Simulation summary

Compound	Space group	System	Functional	Remark	Formation energy from the elements [eV atom⁻¹]
ordered TiS0.8Se1.2	C2/m, monoclinic	C2/m site ordering, fraction of unlike pairs = 53%	TM	doubtful: it includes the strain energy of another functional's geometry	-1.28